{"formula": "Ti2O3F2", "sg": "Cmmm", "xc": "r²SCAN", "formation energy per atom [eV atom⁻¹]": -3.44}
{"formula": "intermetallic Ni3Pt2", "sg": "R-3m", "xc": "r²SCAN", "magnetic moment [μB/atom]": 0.00}
{"formula": "Ba3Al12Se20", "sg": "Pmn21", "case": "(010) surface", "xc": "r²SCAN", "ΔE_NH3* (r2SCAN) [eV]": -1.48}
{"formula": "thorium zirconium nitride (Th2ZrN4)", "sg": "Pbam", "xc": "r²SCAN", "shear modulus [GPa]": 78, "tensile modulus [GPa]": 205}